DFT-r2SCAN predicts that NiPdIn$_2$ [P4/mmm, No. 123] (shear strain of +2.25% between the [001] and [100] directions) has a N(E) within ~0.2 eV of E$_F$ of 0.379 states/eV per atom, a mean Fermi velocity ⟨v$_F$⟩ of 8.314 10⁵ m/s, an E$_{strain}$ of 1.536 meV/atom and a shear stress of 1.349 GPa.
DFT (LDA) gives Ir$_3$Ru$_3$V$_2$ [P$\bar{6}$m2, No. 187] a N(E) within ~0.2 eV of E$_F$ of 1.182 states/eV per atom.
BEEF-vdW gives Ni2AuCd [P4/mmm] (+0.5% uniaxial strain along [100]) a N(E) within ~0.2 eV of E$_F$ of 0.915 states/eV per atom, a mean Fermi velocity ⟨v$_F$⟩ of 2.908 10⁵ m/s, an E$_{strain}$ of -0.027 meV/atom and a stress along the uniaxial loading direction (positive for tension) of 0.252 GPa.
DFT (LDA) predicts that La2Ga2AlAs5 [I-4m2] (on the lattice of In2Ga2AlAs5) has a N(E) within ~0.2 eV of E$_F$ of 0.094 states/eV per atom.
mBEEF predicts that CuPtLa$_2$ [Amm2, No. 38] (-3.6% (100) biaxial strain) has a N(E) within ~0.2 eV of E$_F$ of 0.825 states/eV per atom and a mean Fermi velocity ⟨v$_F$⟩ of 4.265 10⁵ m/s.
BEEF-vdW predicts that TiSeTe [P$\bar{3}$m1, No. 164] (using the HfSeTe cell parameters) (remark: doubtful) has a N(E) within ~0.2 eV of E$_F$ of 0.527 states/eV per atom.
DFT-r2SCAN predicts that YAu5As [P4/mmm] has a N(E) within ~0.2 eV of E$_F$ of 0.398 states/eV per atom.
DFT-PBEsol predicts that Au3InSnBi [R3, no. 146] (+1.8% shear, axes [11-20] and [1-100]) has a N(E) within ~0.2 eV of E$_F$ of 0.418 states/eV per atom, an E$_{strain}$ of 0.163 meV/atom and a shear stress of 0.105 GPa.
DFT-PBEsol predicts that InNi$_3$Si$_2$ [P6/mmm, No. 191] has a N(E) within ~0.2 eV of E$_F$ of 0.301 states/eV per atom, a Hill shear modulus of 81.79 GPa, a Hill-averaged Young's modulus of 210.4 GPa, a single-crystal elastic constant C11 of 281.4 GPa, a single-crystal elastic constant C12 of 120.4 GPa and a single-crystal elastic constant C13 of 86.31 GPa.
vdW-DF3-opt1 gives AlNi$_4$ZnP [P4/mmm, No. 123] a N(E) within ~0.2 eV of E$_F$ of 0.666 states/eV per atom.
v2-sregTM gives GaCa$_4$P [P4/mmm, No. 123] a N(E) within ~0.2 eV of E$_F$ of 0.483 states/eV per atom.
DFT (LDA) predicts that Al$_2$PtCu [Pmmm, No. 47] has a N(E) within ~0.2 eV of E$_F$ of 0.282 states/eV per atom and a mean Fermi velocity ⟨v$_F$⟩ of 8.045 10⁵ m/s.
r2SCAN+SOC gives Nb$_4$Ta$_2$C$_3$ [P$\bar{3}$m1, No. 164] a N(E) within ~0.2 eV of E$_F$ of 0.234 states/eV per atom.
DFT-r2SCAN gives PtRuGeSi [Pmc2$_1$, No. 26] a N(E) within ~0.2 eV of E$_F$ of 0.083 states/eV per atom.
DFT-PBEsol gives Co$_2$MoTi$_3$ [Fmm2, No. 42] a N(E) within ~0.2 eV of E$_F$ of 1.263 states/eV per atom, a Hill shear modulus of 38.31 GPa, a Hill-averaged Young's modulus of 107.6 GPa, a ħω_p (directional average) of 2.491 eV, a (ρλ)_avg over directions of 14.27 10⁻¹⁶ Ω m² and a ν$_{VRH}$ of 0.404.
DFT-PBEsol predicts that ZrTiNbN3 [P3m1] has a N(E) within ~0.2 eV of E$_F$ of 0.400 states/eV per atom, a Hill shear modulus of 169.0 GPa, a Hill-averaged Young's modulus of 426.1 GPa, a single-crystal elastic constant C11 of 500.4 GPa, a single-crystal elastic constant C12 of 160.8 GPa and a single-crystal elastic constant C13 of 219.4 GPa.